DFT results

Q: What does r2SCAN+rVV10 give for the point defect V_{Se}× (site 1 of 3) in WMoSe₃Te (P3m1, #156) (24-atom supercell, elemental reference states)?
A: The defect formation energy is 3.45 eV.

Q: What does PBE+D3(BJ) give for a neutral S-on-Mo antisite (site 1 of 2) in WMoS3Te (P3m1) (36-atom cell, from the pure elements)?
A: The defect formation energy is 5.65 eV.

Task: estimate the PET-MAD-S 1.6 (machine-learned potential) result for the point defect V_{Ti}× in TiMoSe₄ (P6̄m2, #187) (24-atom supercell, elemental reference states) (remark: doubtful: it includes the strain energy of another functional's geometry).
Answer: defect formation energy 4.98 eV

Q: What does MACE-MPA-0 (machine-learned potential) give for the point defect V_{In}× (site 2 of 5) in ordered InP₀.₂As₀.₈ (Cm, #8) (30-atom supercell, elemental reference states)?
A: The defect formation energy is 2.36 eV.

Task: estimate the PBE+D3(BJ) result for a neutral S-on-Se antisite (next to 3 Ta) in TaMoS2Se2 (P3m1) (24-atom cell, from the pure elements).
Answer: defect formation energy -0.65 eV

Task: estimate the rev-vdW-DF2 result for the point defect Sᵢ× in ordered Sb₂S₁.₅Se₁.₅ (Pm, #6) (40-atom supercell, elemental reference states).
Answer: defect formation energy 0.73 eV

Q: What does PBEsol give for a neutral Ge-on-Sn antisite (site 2 of 2) in SnGe2N4 (Pm) (28-atom cell, from the pure elements) (remark: doubtful: it includes the strain energy of another functional's geometry)?
A: The defect formation energy is -1.06 eV.

Q: What does PBEsol give for the point defect V_{Ti}× in ordered Hf₀.₅Ti₀.₅Ga₂ (I4̄m2, #119) (24-atom supercell, elemental reference states)?
A: The defect formation energy is 1.91 eV.